DFT results

Formula, Case, Theory, Remark, Classical barrier for electron capture at charge state -1 (configuration-coordinate diagram) [eV], "non-radiative electron-capture barrier by Marcus theory, starting from charge state -1 [eV]"
ferroelectric orthorhombic HfO2, "titanium atom occupying a hafnium lattice site, μ_tot(q = -1) = 1 μB, μ_tot(q = -2) = 2 μB", r2SCAN, "such barriers missed their lab check, and real ones can be far lower", 0.01, 0.01